Computed values

1. P42/nmc tetragonal ZrO<sub>2</sub> containing 6.25% tin on the metal sites, fully relaxed, single Zr<sub>30</sub>Sn<sub>2</sub>O<sub>64</sub> SQS: r²SCAN (remark: the same calculation in r2SCAN+rVV10 missed its lab check) mean static permittivity (at fixed strain) 61.2, lowest principal static permittivity (at fixed strain) 18.1, middle principal static permittivity (at fixed strain) 81.3, highest principal static permittivity (at fixed strain) 84.0
2. O(2×1)/Mo(110) with threefold-hollow adsorption at θ_O = 0.5, surface Mo atom (bonded to 2 O and 10 Mo, and to O of the adsorbate; 1.1 Å below the adsorbate-free surface's top heavy atom) beside intact adsorbed HCOOH, surface coverage 0.89 nm⁻²: r2SCAN ΔSCF on r2SCAN+rVV10 geometries (remark: at best metastable, as a reacted form is lower) core-level Mo 3d5/2 binding energy (from the Fermi level, calibrated to one measured line) 228.40 eV, core-level Mo 3d5/2 binding-energy shift (relative to the substrate's own line) 0.50 eV, initial-state part of the Mo 3d5/2 shift (relative to the substrate's own line) 0.59 eV, final-state (screening) part of the Mo 3d5/2 shift (relative to the substrate's own line) -0.09 eV
3. tungsten vacancy in amorphous Ru<sub>46</sub>W<sub>28</sub>N<sub>26</sub>, site average: r²SCAN (remark: not checked against measurements; a learned potential made the glass; only 2 sites gave a value; sites were chosen for an easy hop of the host's atom) barrier for a neighbouring W atom to hop in 1.30 eV
4. clean (110) surface of tungsten, F atom (bonded to Hf, and to W of the surface; one of 3 alike) of intact adsorbed HfF4, surface coverage 0.88 nm⁻²: PBEsol ΔSCF on r2SCAN+rVV10 geometries (remark: not checked against measurements) core-level F 1s binding-energy shift (relative to F bonded to Hf in gaseous HfF4, after adding the adsorbate-free surface's work function) -2.80 eV
5. 180° domain wall on (010) in polar orthorhombic (Pca21) HfO<sub>2</sub>, with the tetragonal pattern reversed and the polar layers in register, which is locally Pbca: HSE06 on r2SCAN+rVV10 geometries (remark: not checked against measurements) wall energy -18.3 mJ/m², barrier for the whole wall to move one step (with oxygen crossing the cation plane) 269.4 mJ/m²
6. Rh(111) with adsorbed CH<sub>2</sub>CHCHCO: r2SCAN+rVV10//rev-vdW-DF2 (remark: the same calculation in rev-vdW-DF2 missed its lab check on binding energies; the slab's lower magnetic state isn't used) harmonic free energy of adsorption at 10 Pa (200 °C) -1.98 eV, harmonic free energy of adsorption at 10 Pa (300 °C) -1.67 eV, harmonic free energy of adsorption at 10 Pa (400 °C) -1.36 eV
7. Ti<sub>2</sub>PbC in P6<sub>3</sub>/mmc: r2SCAN + Boltzmann transport (remark: this method missed its lab check) phonon-limited resistivity at 295 K (along a) 14.7 μΩ cm, phonon-limited resistivity at 295 K (along c) 56.7 μΩ cm, phonon-limited resistivity at 295 K (averaged over directions) 19.5 μΩ cm
8. α-cristobalite SiO2(101) with 4.9 single silanols per nm², surface O atom (bonded to Si, and to Hf of the adsorbate; 0.3 Å below the adsorbate-free surface's top heavy atom) beside the adsorbed product of the step O-Hf(NEt2)3* + NH3 → O-Hf(NH2)(NEt2)2* + HNEt2 (earlier: Hf(NEt2)4 binds at O-H and loses NEt2 as HNEt2), coverage 0.61 per nm²: HSE06 ΔSCF on r2SCAN+rVV10 geometries (remark: its lab check passed, but had no case like this; the product may have lower forms) core-level O 1s binding energy (from the vacuum level of the adsorbate-free surface, calibrated to one measured line) 536.35 eV, core-level O 1s binding-energy shift (relative to the substrate's own line) -1.60 eV